Within r²SCAN ΔSCF on r²SCAN+rVV10 geometries, a surface Pd atom (bonded to 9 Pd, and to Si and Cl of the adsorbate; 0.2 Å above the adsorbate-free surface's top heavy atom) beside reacted Si2Cl6 (split into Cl3Si (on Pd), 2 × Cl (on Pd) and ClSi (on Pd)) on pristine Pd(111) (adsorbed at a surface density of 0.95 × 10¹⁴ per cm²) (remark: its lab check passed, but had no case like this; other products may be lower) is found to have a Pd 3d5/2 binding energy (referenced to the Fermi level, calibrated to one measured line) of 335.77 eV, a Pd 3d5/2 CLS relative to the substrate component of 0.68 eV, an initial-state component of the Pd 3d5/2 binding energy shift with respect to the substrate line of 0.18 eV and a final-state contribution to the Pd 3d5/2 core-level shift relative to the substrate peak of 0.50 eV. A Pd atom (in a molecule with no bond to the surface; bonded to 4 O) of intact adsorbed Pd(acac)2 on α-cristobalite SiO2(101) surface with 4.9 single silanol groups per nm² (adsorbed at a surface density of 0.61 × 10¹⁴ per cm²) was studied in PBEsol ΔSCF on r²SCAN+rVV10 geometries (remark: its lab check passed, but had no case like this; its calibration, in a metal, may not carry over; less sure for a transition metal in a compound), where its Pd 3d5/2 BE (vs. E_vac of the adsorbate-free surface, one-point calibration to experiment) equals 343.59 eV.